Calculated properties

At the PET-MAD-S 1.6 (machine-learned potential) level, AgCl5K4 (I4) shows a lowest optical phonon frequency at Γ (imaginary shown as negative) of 51.87 cm⁻¹.

According to BEEF-vdW, AgAu2(001) surface (I4/mmm) (18.4-Å-thick slab) has a N(E) within ~0.2 eV of EF of 0.286 states/eV per atom.

According to r2SCAN+D3(BJ), Ca3Ag3AsSb2 (P-62m) (remark: doubtful: it includes the strain energy of another functional's geometry) has a formation energy per atom of -0.8 eV/atom.

At the mBEEF level, Ca_Sr (4-fold site) in Mg2Sr3 (P4/mbm) (sublattice concentration 1/18) shows a N(E) within ~0.4 eV of EF of 0.992 states/eV per atom.

At the HSE06 level, AuCaSr2 (Cmcm) shows a N(E) within ~0.4 eV of EF of 0.760 states/eV per atom.

At the HSE06 level, Ag2HgS3SnTe (Cm) (remark: doubtful) shows a mh* (harmonic average over directions) of 0.303 m0.

According to r²SCAN, Nb2GaN (P63/mmc) (remark: doubtful: it relaxed to a cell whose proportions differ from the given one's by over 8%) has a N(E) within ~0.4 eV of EF of 0.321 states/eV per atom.

According to r2SCAN+D3(BJ)-ATM, Ge2LaPdSi(100) surface (I4mm) (6.7-Å-thick slab) has a N(E) within ~0.2 eV of EF of 0.573 states/eV per atom.

According to r²SCAN, Sb substituting for Se (site 3 of 4) in HfZr2TaSe8 (P2/m) (1 in 16) (remark: doubtful: it includes the strain energy of another functional's geometry) has a substitutional energy of 1.8 eV.

At the HSE06 level, Vac_N^{0} (site 3 of 5) in ordered Ga0.4Al0.6N (R3m) (40 atoms per supercell) shows a calculated energy gap between occupied and unoccupied states of 0.000 eV.

According to PBEsol, Pb_Nb in N3NbTa2 (P-6) (sublattice concentration 1/6) has a N(E) within ~0.4 eV of EF of 0.188 states/eV per atom.

At the optB88-vdW level, Al7As3P4 (P1) shows a calculated width of the largest electronic gap close to EF of 1.560 eV and a calculated energy gap between occupied and unoccupied states of 1.560 eV.